First-principles data

Q: What does r²SCAN give for CoAuAl6 (P-6m2)?
A: The density of states within about 0.2 eV of the Fermi level is 0.512 states/eV per atom.